DFT results

According to r2SCAN ΔSCF on r2SCAN+rVV10 geometries, a C atom (bonded to 3 H and Al) of intact adsorbed AlMe3 on hydroxylated monoclinic HfO2(-111) surface (2.3 terminal OH/nm², 2.3 bridging OH/nm²) (coverage = 0.76/nm2) (remark: its lab check passed, but had no case like this) has a C 1s core-electron binding energy (CEBE) from the adsorbate-free substrate's vacuum level on a scale anchored to one measured line of 287.70 eV.